DFT results

AcTc2O8Br (C2/m) by r2SCAN meta-GGA -> volume per atom 22.1 Å³/atom
Lu2TiO5 (Cmcm) by r2SCAN meta-GGA -> volume per atom 13.9 Å³/atom
TaNi9In2 (P4/mmm) by r2SCAN meta-GGA -> volume per atom 12.4 Å³/atom
K3NpV2Se6 (C2/m) by r2SCAN+rVV10 -> volume per atom 25.4 Å³/atom
Bi3InTa4O16 (P1) by r2SCAN meta-GGA -> volume per atom 13.2 Å³/atom
Fe3Ni7Pd2 (C2/m) by r2SCAN meta-GGA -> volume per atom 11.7 Å³/atom
Zn3In4 (P6/mmm) by r2SCAN meta-GGA -> volume per atom 21.5 Å³/atom
K2Zr6O13 (C2/m) by r2SCAN meta-GGA -> volume per atom 15.6 Å³/atom
Pd2P (Pnma) by r2SCAN meta-GGA -> volume per atom 14.6 Å³/atom
Na3Tl3MgI8 (R-3m) by r2SCAN+rVV10 -> volume per atom 38.6 Å³/atom
C13H15NO5 (P-1) by r2SCAN+rVV10 -> volume per atom 8.7 Å³/atom
FeCrGeSe4 (P4122) by r2SCAN meta-GGA -> volume per atom 21.6 Å³/atom
ScMg5 (Cmmm) by r2SCAN meta-GGA -> volume per atom 22.8 Å³/atom
TlGdSiS4 (P21) by r2SCAN+rVV10 -> volume per atom 24.4 Å³/atom
ThRuGa2 (P21/m) by r2SCAN meta-GGA -> volume per atom 19.2 Å³/atom
Y2CdCl8 (C2/m) by r2SCAN+rVV10 -> volume per atom 24.7 Å³/atom